formula	case	method	remark	⁷¹Ga QCC (C_Q) [MHz]	electric-field-gradient (EFG) asymmetry η
low-density non-crystalline InGaZnO4 (mass density 5.24 g/cm³)	Ga atom (bonded to 4 O; 2.83 Å from the defect) at interstitial H (charge -1; as H on metal; nearest metals Zn at 1.8 Å, In at 1.9 Å, In at 2.8 Å, Ga at 2.8 Å and In at 3.1 Å)	r2SCAN	such values missed their lab check; a learned potential made the glass; usually not the lowest form at this charge	16.1	0.75